First-principles data

## gas-phase silylation Ni(tmeda)Cl2 + SiHCl3 → Ni(SiCl3)(tmeda)Cl + HCl, tmeda: tetramethylethylenediamine
ωB97M-V//ωB97X-D3(BJ) (ωB97X-V for some structures) results
remark: not checked against measurements
ΔH‡(298 K) relative to separated reactants on the triplet surface: 126.1 kJ mol⁻¹

## tetragonal WSi<sub>2</sub> (tungsten silicide) (I4/mmm, No. 139), point defect V<sub>W</sub>
PBEsol results
remark: the same calculation in r2SCAN missed its lab check on diffusion in compounds
in-plane migration energy E<sub>m</sub> (⊥ c): 5.96 eV
migration energy along the c axis: 7.48 eV

## amorphous In-Ga-Zn oxide (In:Ga:Zn = 10:1:1), In atom (bonded to 5 O; 2.94 Å from the defect) at an O vacancy (charge +2; the missing O was bonded to 3 In and 1 Zn; nearest metals In at 2.0 Å, Zn at 2.2 Å, In at 2.2 Å, In at 2.9 Å and Zn at 3.1 Å)
LAK on r2SCAN geometries results
remark: such values missed their lab check, which had only other elements; a learned potential made the glass; includes a lasting rearrangement of the glass
QCC C_Q for In-115: -195 MHz

## amorphous HfF<sub>4</sub> (a-HfF<sub>4</sub>), ligand transfer F* + TiCl4 → Cl* + TiFCl3, which hands Cl to a top Hf atom (originally bonded to 6 F), 1.39 nm² cell
rev-vdW-DF2//r2SCAN+rVV10 results
remark: r2SCAN+rVV10 missed its lab check on barriers; a higher saddle may lie on the way; a lower path may exist; one site of one small amorphous model
E<sub>a</sub> from the adsorbed state: 0.08 eV
ΔE<sub>TS</sub> (relative to the separated reactants): -0.50 eV
reverse activation barrier relative to the adsorbed products: 0.02 eV

## N<sub>2</sub>O* → NO* + N* on Rh(111) precovered with 9.9 O/nm², 1.01 nm² cell
optB88-vdW//rev-vdW-DF2 results
remark: the same calculation in rev-vdW-DF2 missed its lab check on clean surfaces' barriers; the barrier may be far too high, as the path may not begin at the reactant's lowest pose; the layer rearranges into a higher form than its reference, and a lower one may exist; the search may have missed a lower arrangement of the layer; the saddle is mainly another motion than the bond's breaking
transition-state energy relative to the adsorbed reactant: 1.53 eV
E<sub>TS</sub> relative to the gas-phase reactant: 1.23 eV

## HfF4(-111), reaction Hf(acac)3* + F* → Hf vacancy + HfF(acac)3(g) at a top Hf atom (originally bonded to 6 F), 1.78 nm² cell
RPBE//r2SCAN+rVV10 results
remark: not checked against measurements; a state may be metastable
E<sub>des</sub>(etch product): -0.79 eV

## wurtzite-structure ZnO containing 16.7 at.% lithium and 16.7 at.% aluminum relative to total cations, stress-free, one quasi-random Zn32Li8Al8O48 cell, uniform polarization reversal through the layered hexagonal structure
HSE06 on r2SCAN+rVV10 geometries results
calculated energy gap (at the transition state): 2.68 eV

## diamond cubic Si (Fd-3m), Au on Si's site next to interstitial Fe, charge -1, spin 2, about Cs symmetry
HSE06 results
remark: the ground state is unsure
spin population summed over all Au atoms: 0.12 electrons
spin population summed over all Fe atoms: 3.00 electrons
spin population summed over all Si atoms: 0.89 electrons

## one adsorbed Cu atom on an V(110) substrate
r2SCAN+rVV10 results
remark: this method missed its lab check on barriers; the slab's magnetism may be an artefact
E<sub>a</sub> for hopping along the fast-diffusion direction: 0.194 eV

## NbSi2 (P6222), free-standing 0.82 nm diameter [10-10] nanowire, 30 atoms per repeat, as Nb10Si20, 300 K, current along the wire
RPBE on rescaled r2SCAN geometries results
remark: not checked against measurements; its moments gain little, and may vanish with more k-points
ballistic Landauer conductance: 3.56 G₀
G<sub>ballistic</sub>/A: 0.514 ×10¹⁵ S/m²
ballistic conductance per unit area normalised by its bulk value: 1.50
conductivity relative to bulk at the same constant relaxation time: 1.58
majority-spin fraction of the ballistic conductance: 52 %

## oxygen vacancy (V_O) in the vicinity of the β-Ga<sub>2</sub>O<sub>3</sub>(-201)/amorphous Al<sub>2</sub>O<sub>3</sub> interface, 6.0 Å into the β-Ga2O3 from interface 1, at a site bonded to 4 Ga, Fermi level at the VBM of β-Ga2O3, against O2 molecules
HSE06 results
remark: one site in one model; not checked against measurements
formation energy for a defect charge of +2: -1.48 eV
formation energy for a defect charge of +1: 2.12 eV
formation energy for a defect charge of 0: 4.96 eV

## a-InZnO (In:Zn = 1:3), O atom (of a hydroxyl; neighbours Zn at 1.92 Å (which has 4 O), Zn at 2.13 Å (4 O); H at 0.967 Å; 0.97 Å from the defect) at interstitial H (charge -1; as a hydroxyl; nearest metals Zn at 2.5 Å, Zn at 2.6 Å, Zn at 2.7 Å, Zn at 2.7 Å and In at 2.9 Å)
LAK on r2SCAN geometries results
remark: such values missed their lab check; a learned potential made the glass; it may ionize in a larger cell; metals trap two of the electrons, and in HSE06 such forms are almost never as stable as charge +1; includes a lasting rearrangement of the glass
¹⁷O quadrupole coupling constant (C_Q): -6.75 MHz
asymmetry η<sub>Q</sub> of the quadrupole coupling tensor: 0.76

## TiSi (Pnma), Y migration by the vacancy mechanism, on Ti's site, paired with a vacancy of Ti, axes b < c < a, rich limits set by the pure elements or spontaneous vacancies, ignoring other compounds
optB86b-vdW on r2SCAN geometries results
remark: the same calculation in r2SCAN missed its lab check; diffusion in real samples may be far faster
Q with thermal equilibrium vacancies (Ti-rich limit): 6.42 eV
Q with thermal equilibrium vacancies (Si-rich limit): 4.87 eV

## near-interface Sn_Ga in a-SiO<sub>2</sub>/a-InGaZnO<sub>4</sub> (model 2), 4.8 Å into the amorphous InGaZnO4 from interface 1, at a site bonded to 5 O
r2SCAN results
remark: one site in one model; shallow levels aren't counted
stable charge q between the valence and conduction band edges of a-InGaZnO<sub>4</sub>: 1 e

## low quartz (silicon dioxide), F<sub>O</sub>–Sn<sub>Si</sub> complex, in its lowest form at each charge
r2SCAN results
remark: not checked against measurements
(0/+) charge transition level above the VBM: 2.91 eV
rate of change with pressure of E<sub>T</sub> − E<sub>V</sub> for the (+1/0) level: 143 meV/GPa
d(E<sub>C</sub> − E<sub>T</sub>)/dp, +1/0 level: -50 meV/GPa

## (110) facet of α-PdCl<sub>2</sub>, reaction Pd(PMe3)2* + 2 Cl* → Pd vacancy + PdCl2(PMe3)2(g) at a top Pd atom (originally bonded to 4 Cl), 1.55 nm² cell
r2SCAN+rVV10 results
remark: not checked against measurements; a state may be metastable
E<sub>des</sub>(etch product): 3.26 eV

## interstitial H near the interface of pseudomorphic Si on Si0.75Ge0.25(001), 2.7 Å into the Si0.75Ge0.25 from interface 1, bonded to 2 Si at charge +1, bonded to 1 Si at charge -1
TASK results
remark: one site in one model; the same calculation in HSE06 missed its lab check
Fermi level position above the Si<sub>0.75</sub>Ge<sub>0.25</sub> VBM where the stable charge state changes between +1 and -1: 0.48 eV

## amorphous HfO<sub>2</sub> on an amorphous In<sub>2</sub>O<sub>3</sub> substrate, In atom (bonded to 5 O at 2.08 to 2.18 Å; 2.5 Å from the defect's centre; 1.3 Å into the amorphous In2O3 from the interface) at an O vacancy with 2 N in place of 2 O beside it (charge +6; 1.3 Å into the amorphous In2O3 from the interface) in a stack
HSE06 results
remark: one small model of the interface; includes a wider rearrangement of the stack; an unsure alignment; atoms move off their sites
In IAO charge (ground state): 1.23 e

## a-InZnO (In:Zn = 1:2), O atom (neighbours Zn at 1.96 Å (which has 4 O), Zn at 1.99 Å (4 O), In at 2.17 Å (6 O), In at 2.21 Å (5 O); 2.61 Å from the defect) at interstitial H (charge -1; as H on metal; nearest metals Zn at 1.8 Å, In at 2.0 Å, Zn at 2.8 Å, Zn at 3.0 Å and In at 3.0 Å)
LAK on r2SCAN geometries results
remark: such values missed their lab check; a learned potential made the glass; usually not the lowest form at this charge; the sign means little, as η is near 1
¹⁷O quadrupole coupling constant (C_Q): 1.54 MHz
asymmetry η<sub>Q</sub> of the quadrupole coupling tensor: 0.83

## Ge(100)-(2×1):H with H–Ge–Ge–H dimers, surface Ge atom (bonded to 3 Ge, and to Si of the adsorbate; level with the adsorbate-free surface's top heavy atom) beside the adsorbed product of the step Ge-H* + Si2Cl6 → Ge-Si(SiCl3)Cl2* + HCl (SiCl3 = trichlorosilyl), coverage 0.78 per nm²
r2SCAN+rVV10 results
remark: the product may have lower forms
shortest Ge–Ge bond length: 2.45 Å
d<sub>max</sub>(Ge–Ge): 2.51 Å
Ge–Si bond length to the adsorbate: 2.38 Å

## a-InZnO (In:Zn = 1:5), Zn atom (bonded to 4 O at 1.93 to 2.04 Å) (the lower in coupling of 2 such), defect-free, quenched sample 6
r2SCAN with semicore states results
remark: such values missed their lab check; a learned potential made the glass
⁶⁷Zn C_Q: -21.6 MHz

## reaction hfac* + O* → CF<sub>3</sub>C(O)CC(CF<sub>3</sub>)O* + OH* on Ir(100), hfac: hexafluoroacetylacetonate
RPBE//rev-vdW-DF2 results
remark: not checked against measurements
ΔE of reaction with adsorbates at infinite separation: -0.11 eV

## gaseous AlCl2(dmp), name: dichloro(3-dimethylaminopropyl)aluminium
CCSD(T)//ωB97X-D3(BJ) results
remark: not checked against measurements; the ion is at best metastable; a dipole-bound anion wouldn't show in this basis
adiabatic electron affinity: -0.58 eV

## beta-Ga2O3 (C2/m), interstitial P, charge +5, no free-carrier scattering, 1e20 defects/cm³, averaged over directions
r2SCAN + T-matrix and Boltzmann transport results
remark: this method missed its lab check on dopants that give free carriers; the defect's scattering is probably a little low; rough, as a distortion around the defect is nearly unstable
κ<sub>lat</sub>(200 K): 10.8 W/mK
κ<sub>lat</sub>(400 K): 7.08 W/mK
κ<sub>lat</sub>(600 K): 5.44 W/mK